DFT results

* TiGeO4 (#14), Ti interstitial: r²SCAN with HSE06 band edges (remark: further charges may be stable) no. of unpaired e⁻ (charge +4) 0.00, no. of unpaired e⁻ (charge +3) 1, no. of unpaired e⁻ (charge +2) 0.00
* C54 titanium digermanide (#70), dilute substitutional B impurity at the Ge site: DFT-r2SCAN (remark: with a chemical potential of 0.0 eV for the replaced atom) dissolution energy from the elemental solute 1.75 eV
* Ca2PdZn2 (Immm), (011) surface, ending in Ca over Zn: DFT-r2SCAN surface relaxation Δz of the outer Ca atoms (relative to the slab center, outward positive) 0.04 Å
* Na2Cu2Si4O11 (#2), (01-1) surface plane, Cu termination above NaO, from the bulk band edges: DFT-r2SCAN E_vac − E_CBM 4.0 eV
* CsCdBr3 (P63/mmc), interstitial Cs: r²SCAN+rVV10 with HSE06 band edges (remark: further charges may be stable) (0/1+) thermodynamic transition level above the valence band edge 2.92 eV, (0/1+) thermodynamic transition level below the conduction band edge 1.20 eV
* ordered Ga0.5Al0.5N (#26): DFT-r2SCAN average volume per atom 11 Å³/atom
* Ba3Ti2O7 (#42), substitutional Cl impurity at the O site, Wyckoff 8c, x = 0, y = 0.19, z = 0.51: r²SCAN with HSE06 band edges (0/1+) thermodynamic transition level above the valence band edge 3.85 eV, (0/1+) thermodynamic transition level below the conduction band edge 0.02 eV
* KYO2 (R-3m), (10-11) surface, ending in half a plane of K over O, from the bulk band edges: DFT-HSE06 ionization potential 4.5 eV